DFT results

Q: What does r2SCAN meta-GGA give for the (21-30) surface of Mo2Mn3Si (P63/mmc)?
A: The surface energy γ is 2.26 J/m².

Experiment gives GaN (wurtzite, P63mc) a bulk modulus of 195 GPa.
Q: What does r2SCAN+rVV10 give for beta-gallium nitride?
A: The B0 is 200 GPa.

Task: estimate the r2SCAN, harmonic result for L21 Co2ZnGe.
Answer: lowest zone-centre optical mode frequency calculated with r2SCAN (negative if imaginary) 207 1/cm, r2SCAN frequency of the highest-lying Γ phonon before the LO-TO correction 249 1/cm, softest cell-doubling zone-boundary phonon in r2SCAN (imaginary frequencies given as negative) 106 1/cm, frequency of the most unstable phonon mode from r2SCAN (negative, or 0 if all modes are stable) 0 1/cm, phonon cutoff frequency from r2SCAN 288 1/cm and r2SCAN phonon frequency averaged over all modes 191 1/cm

Task: estimate the PBEsol+DMFT at 600 K with a fixed double counting, paramagnetic result for Ni13Ga9 intermetallic (C2/m, no. 12).
Answer: charge gap of the paramagnetic DMFT solution 0.0 eV, m*/m_DFT from DMFT 1.34, Sommerfeld constant per formula unit calculated within DMFT 30.8 mJ/(mol K²), largest DMFT instantaneous on-site magnetic moment (z component) 1.01 μB and largest long-lived local moment of the paramagnet along a single axis from dynamical mean-field theory 0.10 μB